Task: estimate the PET-MAD-S 1.6+D3(BJ) (machine-learned potential) result for rock-salt barium monoselenide in #225 (biaxial ε∥ = +1.5%, (001) plane).
Answer: strain energy per atom 5.067 meV/atom and avg. in-plane stress (+ = tension) 1.427 GPa